Simulation summary

r²SCAN run on amorphous gallium zinc oxide with an atomic Ga:Zn ratio of 2:1, Zn atom (neighbours O at 1.95, 1.99, 2.01 and 2.02 Å; nearest metal Zn at 2.94 Å; 2.43 Å from the defect) at interstitial H (charge +1; as a hydroxyl; nearest metals Ga at 2.4 Å, Zn at 2.4 Å, Ga at 2.6 Å, Ga at 3.1 Å and Ga at 3.3 Å) (remark: such values missed their lab check; a learned potential made the glass) finished: C_Q(⁶⁷Zn) = 34.8 MHz, EFG asymmetry parameter η = 0.27
HSE06 on r2SCAN geometries run on amorphous gallium zinc oxide with an atomic Ga:Zn ratio of 1:5, Zn atom (bonded to 4 O; 3.03 Å from the defect) at interstitial H (charge -1; as a hydroxyl; nearest metals Zn at 2.4 Å, Zn at 2.5 Å, Zn at 2.6 Å, Zn at 2.6 Å and Zn at 2.8 Å) (remark: such values missed their lab check; a learned potential made the glass; it may ionize in a larger cell; metals trap two of the electrons, and in HSE06 such forms are almost never as stable as charge +1; includes a lasting rearrangement of the glass; the sign means little, as η is near 1) finished: C_Q(⁶⁷Zn) = 19.4 MHz